optB88-vdW gives a (100)-oriented Cu5 Ni1 surface [C2/m, #12] (4.1 Å thick film) a N(E) within ~0.2 eV of E_F of 0.445 states/eV per atom.
PBEsol predicts that a (10-10)-oriented surface of manganese bismuth (MnBi) [P63/mmc, #194] (14.6 Å thick film) has a surface energy σ of 0.85 J m⁻².
r2SCAN+D3(BJ) predicts that the (11-20) surface of GaAl3Sb4 [R3m] (8.7 Å film) has an ionization potential (IP) of 5.00 eV.
PBE gives a (11-20)-oriented Al1 Bi1 In1 Sb1 surface [R3m, #160] (9.2 Å thick film) an ionization potential (IP) of 4.50 eV.